With DFT (r2SCAN), we obtain for LaZnIn3 in I4mm an interband ε2 (0.5 eV) of 74, an interband ε2 (0.75 eV) of 54, an interband ε2 (1 eV) of 50, an interband ε2 (1.25 eV) of 39, an interband ε2 (1.5 eV) of 31 and an interband ε2 (2 eV) of 28.

Calculations on hexagonal Mg4Rh2GaSi in P-6m2 with DFT (r2SCAN) yield an interband ε2 (3 eV) of 9.5 and an interband ε2 (5 eV) of 5.8.

With DFT (r2SCAN), we obtain for orthorhombic YMoGe in Pnma an interband ε2 (3 eV) of 15 and an interband ε2 (5 eV) of 8.8.

With DFT (r2SCAN), we obtain for rhombohedral Ba2Au15In2 in R-3m an interband ε2 (0.5 eV) of 105, an interband ε2 (0.75 eV) of 58, an interband ε2 (1 eV) of 38, an interband ε2 (1.25 eV) of 24, an interband ε2 (1.5 eV) of 18 and an interband ε2 (2 eV) of 11.

With DFT (r2SCAN), we obtain for Ta2NbW3Mo6 in Immm an interband ε2 (3 eV) of 24 and an interband ε2 (5 eV) of 21.

With r2SCAN+rVV10, we obtain for orthorhombic SrInBi4 in Cmcm an interband ε2 (0.5 eV) of 124, an interband ε2 (0.75 eV) of 68, an interband ε2 (1 eV) of 52, an interband ε2 (1.25 eV) of 38, an interband ε2 (1.5 eV) of 32 and an interband ε2 (2 eV) of 18.

With DFT (r2SCAN), we obtain for orthorhombic Hf3Zn3Al in Imm2 an interband ε2 (0.5 eV) of 48, an interband ε2 (0.75 eV) of 36, an interband ε2 (1 eV) of 27, an interband ε2 (1.25 eV) of 20, an interband ε2 (1.5 eV) of 18 and an interband ε2 (2 eV) of 14.

Calculations on BaMg2Ag3 in Cmcm with DFT (r2SCAN) yield an interband ε2 (3 eV) of 4.5 and an interband ε2 (5 eV) of 3.4.

Calculations on tetragonal LaIrGa5 in P4/mmm with DFT (r2SCAN) yield an interband ε2 (0.5 eV) of 43, an interband ε2 (0.75 eV) of 38, an interband ε2 (1 eV) of 30, an interband ε2 (1.25 eV) of 26, an interband ε2 (1.5 eV) of 23 and an interband ε2 (2 eV) of 18.

With DFT (r2SCAN), we obtain for orthorhombic La2Mg4IrPd in Amm2 an interband ε2 (3 eV) of 12 and an interband ε2 (5 eV) of 5.0.

With DFT (r2SCAN), we obtain for CrB-type nickel monoboride an interband ε2 (0.5 eV) of 32, an interband ε2 (0.75 eV) of 26, an interband ε2 (1 eV) of 22, an interband ε2 (1.25 eV) of 17, an interband ε2 (1.5 eV) of 14 and an interband ε2 (2 eV) of 20.

Calculations on cubic Pd3Te in Fm-3m with DFT (r2SCAN) yield an interband ε2 (3 eV) of 11 and an interband ε2 (5 eV) of 5.4.